First-principles data

[mTASK] BaMgPb [No. 129]: density of states N(E) averaged over approximately E_F ± 0.4 eV = 0.040 states/eV per atom
[HSE06 hybrid DFT] FeCoHfSi2 [I-4m2], neutral Co-on-Fe antisite, 25-atom cell: density of states N(E) averaged over approximately E_F ± 0.4 eV = 0.279 states/eV per atom
[AM05] Nb2BGe [No. 194], Zn substituting for Ge (Zn_{Ge}), 1 in 8: density of states N(E) averaged over approximately E_F ± 0.4 eV = 0.448 states/eV per atom
[optB88-vdW] Ti2WSeTe5 [No. 8]: density of states N(E) averaged over approximately E_F ± 0.4 eV = 0.745 states/eV per atom
[r2SCAN meta-GGA] Sc3Ru4Si [No. 123], neutral Sc vacancy (V_{Sc}) (14-fold site), 32-atom cell: density of states N(E) averaged over approximately E_F ± 0.4 eV = 0.773 states/eV per atom
[OFR2] SrAg3Ga9 [No. 2], neutral Ga vacancy (V_{Ga}) (site 4 of 5), 26-atom cell (remark: doubtful: a label or description may not fit the structure that was computed): density of states N(E) averaged over approximately E_F ± 0.4 eV = 0.329 states/eV per atom
[vdW-DF3-opt1] ZrTaSe4 [P-3m1]: density of states N(E) averaged over approximately E_F ± 0.4 eV = 0.384 states/eV per atom
[HSEsol] La3Al4Ge2 [No. 12], Zn substituting for Ge (Zn_{Ge}), 1 in 6: density of states N(E) averaged over approximately E_F ± 0.4 eV = 0.360 states/eV per atom
[v2-sregTM] Ca2Pt3NiGe4 [No. 115], neutral Ni antisite on the Pt site (Ni_{Pt}) (5-fold site), 30-atom cell: density of states N(E) averaged over approximately E_F ± 0.4 eV = 0.510 states/eV per atom
[HSE06 hybrid DFT] ZnIn2 [No. 225], Ge substituting for In (Ge_{In}), 1 in 16 (remark: doubtful): density of states N(E) averaged over approximately E_F ± 0.4 eV = 0.278 states/eV per atom
[optB88-vdW] Sr2Rh2GeSi [P4mm], neutral Si interstitial, 24-atom cell: density of states N(E) averaged over approximately E_F ± 0.4 eV = 0.444 states/eV per atom
[HSE06+D3(BJ)] Hf2Zr2TaS10 [No. 164]: density of states N(E) averaged over approximately E_F ± 0.4 eV = 0.175 states/eV per atom